DFT results

4H-carborundum, Al-Si pair (Al(Si)–Si(C)), 4H polytype, charge 0, spin 1/2, on the quasi-cubic site of C and the quasi-cubic site of Si, about C3v symmetry, nucleus: Si with 3 Si at 2.16 to 2.17 Å and 1 Al at 2.36 Å, part of the defect and with the most spin / PBEsol on HSE06 geometries / local spin population from Voronoi analysis: 0.350 electrons
monoclinic hafnium(IV) oxide, Nb-Sc pair (Nb(Hf)–Sc(Hf)), charge -1, spin 1/2, about C1 symmetry, nucleus: Sc with 7 O at 2.06 to 2.31 Å, part of the defect, 3.85 Å from the atom with the most spin / PBEsol on HSE06 geometries / local spin population from Voronoi analysis: 0.007 electrons